crystal & case & functional & remark & result \\
\hline
α-cristobalite SiO$_2$(101) surface with 4.9 single silanol groups/nm² & reaction O-Ta(NMe2)4* + H2O + H2O → O-Ta(NMe2)3(OH)* + HNMe2 + H2O (co-reactant's ligand exchange; following O-H* + Ta(NMe2)5 → O-Ta(NMe2)4* + HNMe2; the grafted Ta is bonded to one O of the surface), 1.63 nm² supercell & r2SCAN+rVV10 & this method missed its lab check on barriers; a barrierless path may exist & activation energy E$_a$ measured from the adsorbed state 0.14 eV; ΔE‡ relative to separated reactants -1.12 eV; reverse activation energy relative to the adsorbed products 0.76 eV; overall energy barrier including desorption (largest rise from any state to a subsequent one) 1.46 eV \\
H-terminated Ge(100)-(2×1) with one H per dimer atom & reaction Ge-H* + SiH2Cl2 → Ge-Cl* + SiH3Cl (ligand's swap with surface hydrogen), 1.28 nm² surface cell & ωB97M-V//r2SCAN+rVV10 & not checked against measurements & E$_a$ from the adsorbed state 1.51 eV; apparent activation energy (TS relative to the separated reactants) 1.15 eV; reverse activation energy from the adsorbed products 1.30 eV; overall energy barrier including desorption (largest rise from any state to a later one) 1.51 eV \\
Cl-terminated Si(100)-(2×1) (one Cl per dimer atom) & etch step (*O)2(*SiCl)SiCl + Cl2(g) → (*O)2SiCl2 + *SiCl2 (Cl2 breaking the Si-Si dimer bond; O inserted in two of its back bonds), 1.18 nm² surface cell & HSE06-D3(BJ)//r2SCAN+rVV10 & r2SCAN+rVV10 missed its lab check on barriers; a lower path may exist & E$_a$ (from the adsorbed state) 0.97 eV; E(TS) − E(separated reactants) 0.78 eV; backward activation energy E$_a$,b 3.56 eV; overall barrier height (largest energy of any state relative to any preceding state) 0.97 eV \\